We ran GGA-PBEsol on the band of the skeletal bend at CH bonded to two C and Ru (mixed with the antisymmetric Ru-C stretch of CH bonded to two C and Ru; 4 modes per cell) at the reacting site after the step RuCp2 → Ru(C5H5)* + C5H5* on Ru(0001) with hcp-site O at one-quarter-monolayer coverage in a (2×2) arrangement (1.0 nm² per periodic cell) (remark: such values missed their lab check in r2SCAN+rVV10; the product may have lower forms) and found that its intensity-weighted band center in the harmonic approximation is 587 cm^-1.
When the band of the Si-O stretch of OH bonded to Si (mixed with the bend of OH bonded to Si; motion of the slab's own bonds; 5 modes per cell) at the reacting site before the step O-H* + Hf(MeCp)2Me(OMe) → O-Hf(MeCp)Me(OMe)* + MeCpH on SiO$_{2}$(101) (α-cristobalite, 4.9 single silanols/nm²) (1.6 nm² per periodic cell) is calculated with rev-vdW-DF2 (remark: such values missed their lab check in r2SCAN+rVV10), the intensity-weighted band center in the harmonic approximation is 894 cm^-1.
We ran RPBE at r²SCAN's lattice on the Si–H complex (Si$_{Al}$–H$_{i}$) in theta-alumina (charge 0, C1 symmetry, local vibrational mode: the highest of 3, mainly a stretch of Si-H) and found that its mode frequency (harmonic) is 2192 cm^-1.
When the band of the antisymmetric C-H stretch of CH3 bonded to N (mixed with the antisymmetric C-H stretch of CH3 bonded to C; the higher in wavenumber of 2 such; 2 modes per cell) at the reacting site after the step N-H* + Mo(NtBu)2(NMe2)2 → N-Mo(NtBu)2(NMe2)* + HNMe2 on (0001)-oriented β-Si$_{3}$N$_{4}$ with 6.0 NH$_{2}$ and 6.0 NH surface species per nm² (1.5 nm² per periodic cell) is calculated with rev-vdW-DF2 (remark: such values missed their lab check in r2SCAN+rVV10; the product may have lower forms), the intensity-weighted band center in the harmonic approximation is 3005 cm^-1.